First-principles data

Within r²SCAN, an In atom (bonded to 5 O at 2.05 to 2.23 Å) in non-crystalline In–Ga–Zn oxide with [In]:[Ga]:[Zn] = 2:1:1 (defect-free, quenched sample 1) (remark: such values missed their lab check, which had only other elements; a learned potential made the glass) is found to have a quadrupole coupling C_Q of ¹¹⁵In of -254 MHz and a field-gradient asymmetry η of 0.74.
the reaction 1/2 AlH3(N(CH3)3)(g) + 1/2 [IrCl3]2(g) → Ir(s) + 1/2 AlCl3(g) + 1/2 N(CH3)3(g) + 3/2 HCl(g) was studied in optB88-vdW//rev-vdW-DF2 (remark: this method missed its lab check, putting depositions too far uphill), where its electronic reaction energy equals -3.21 eV, its reaction free energy with each gas at 1 bar (200 °C) equals -4.20 eV, its reaction free energy with each gas at 1 bar (300 °C) equals -4.39 eV and its reaction free energy with each gas at 1 bar (400 °C) equals -4.58 eV.
Within transition-state theory on RPBE with r2SCAN+rVV10's prefactor, a single Ru adatom on the Mo(110) surface alloy with 25 at.% Si in the outermost layer (remark: not checked against measurements; the added element's arrangement is assumed; the prefactor is assumed, and may be tenfold off) is found to have a rate per path of exchange with a surface atom (25 °C) of 0.17 s⁻¹, a rate per path of exchange with a surface atom (100 °C) of 79 s⁻¹, a rate per path of exchange with a surface atom (250 °C) of 86000 s⁻¹ and a rate per path of exchange with a surface atom (400 °C) of 4.2e+06 s⁻¹.
The reaction HfCp2Me2 → Hf(C5H5)2Me* + Me* (HfCp2Me2 = bis(cyclopentadienyl)dimethylhafnium) at a full inhibitor layer of pyridine (bound by pyridine → C5H4N* + ½ H2; 4.7 per nm²) on clean W(110) (1.48 nm² cell) was studied in r2SCAN+rVV10 (remark: the reference layer relaxed to a lower form), where its Bader charge of the reacting W atom at the transition state equals 0.14 e, its Bader charge of the reacting Hf atom at the transition state equals 2.11 e and its Bader charge of the reacting C atom at the transition state equals -0.35 e.
Within r²SCAN, an O atom (bonded to 1 In, 1 Ga and 1 Zn; 3.21 Å from the defect) at an O vacancy holding one H (charge +1; as H on metal; the missing O was bonded to 2 Ga and 1 Zn; nearest metals Ga at 1.8 Å, Zn at 2.0 Å, Ga at 2.8 Å, Zn at 3.2 Å and In at 3.3 Å) in non-crystalline InGaZnO₄ (remark: not checked against measurements; a learned potential made the glass; without the cell's charged background, about 0.2 eV higher per unit of positive charge; with the core hole its sign may differ) is found to have an initial-state O 1s binding-energy shift (relative to its element's mean in the defect-free film) of -0.25 eV and an initial-state O 1s binding-energy shift (relative to the same atom without the defect) of 0.02 eV.
Within ωB97M(2)//PBE0-D3(BJ), the gas-phase reaction Mo(NtBu)2(NEt2)2 → Mo(NtBu)2(NEt2) + NEt2 (remark: not checked against measurements) is found to have a bond dissociation enthalpy at 298 K of 322.9 kJ/mol.
Within B2GP-PLYP-D3(BJ)//ωB97X-D3(BJ), the dissociative attachment process e + SnI₂ → I + SnI⁻ in the gas phase (remark: not checked against measurements) is found to have a thermochemical threshold energy at 0 K of 1.26 eV.
w-Al₀.₇₅Sc₀.₂₅N with Ca at 12.5% of the metal sites and charge-balancing vacancies at 4.17% of the N sites (stress-free, one quasi-random Al30Sc12Ca6N46 cell, uniform polarization reversal through the layered hexagonal structure) was studied in HSE06 on r2SCAN+rVV10 geometries (remark: includes an atom's hop to another site), where its calculated band gap (at the transition state) equals 1.28 eV.